Simulation summary

At the HSE06 on r2SCAN geometries level, a Zn atom (neighbours O at 1.90, 2.03 and 2.06 Å; nearest metal Zn at 2.61 Å; 2.2 Å from the defect) at an O vacancy (charge +1; the missing O was bonded to 1 In, 1 Ga and 1 Zn; nearest metals In at 2.1 Å, Zn at 2.2 Å, Ga at 2.5 Å, Zn at 3.4 Å and Zn at 3.5 Å) in amorphous In-Ga-Zn-O (In:Ga:Zn = 2:1:2) (remark: a learned potential made the glass; it may ionize in a larger cell; this form is never the stable one in HSE06) shows a net s spin on the atom (in its PAW sphere) of 0.035 electrons, a net p spin on the atom (in its PAW sphere) of 0.033 electrons and a net d spin on the atom (in its PAW sphere) of 0.008 electrons.
At the LAK on r2SCAN geometries level, an O atom (neighbours Zn at 2.07 Å (which has 4 O), In at 2.09 Å (4 O), In at 2.13 Å (5 O), In at 2.64 Å (5 O); 2.39 Å from the defect) at an O vacancy (charge +1; the missing O was bonded to 2 In and 1 Zn; nearest metals Zn at 1.7 Å, In at 1.8 Å, In at 2.3 Å, In at 3.3 Å and Zn at 3.6 Å) in a-In-Zn-O (cation ratio In:Zn = 1:2) (remark: a learned potential made the glass; this form is never the stable one in HSE06) shows a net s spin on the atom (in its PAW sphere) of 0.005 electrons and a net p spin on the atom (in its PAW sphere) of 0.050 electrons.
At the LAK on r2SCAN geometries level, an O atom (neighbours Zn at 1.86 Å (which has 4 O), Zn at 1.95 Å (4 O), In at 2.19 Å (6 O); 2.4 Å from the defect) at interstitial H (charge 0; as H on metal; nearest metals Zn at 1.7 Å, In at 2.1 Å, Zn at 3.0 Å, Zn at 3.3 Å and In at 3.4 Å) in amorphous In-Zn oxide (In:Zn = 2:1) (remark: a learned potential made the glass; the structure isn't a minimum in HSE06; this form is never the stable one in HSE06) shows a net s spin on the atom (in its PAW sphere) of 0.006 electrons and a net p spin on the atom (in its PAW sphere) of 0.163 electrons.
At the HSE06 on r2SCAN geometries level, an O atom (neighbours Ga at 1.87 Å (which has 3 O), Zn at 2.00 Å (4 O), Ga at 2.03 Å (5 O), In at 2.25 Å (5 O); 2.85 Å from the defect) at an O vacancy (charge +1; the missing O was bonded to 1 In, 1 Ga and 2 Zn; nearest metals Ga at 1.8 Å, In at 2.3 Å, Zn at 2.3 Å, Zn at 2.5 Å and Zn at 3.4 Å) in amorphous In-Ga-Zn-O (In:Ga:Zn = 4:1:1) (remark: a learned potential made the glass; it may ionize in a larger cell; this form is never the stable one in HSE06) shows a net s spin on the atom (in its PAW sphere) of 0.006 electrons and a net p spin on the atom (in its PAW sphere) of 0.048 electrons.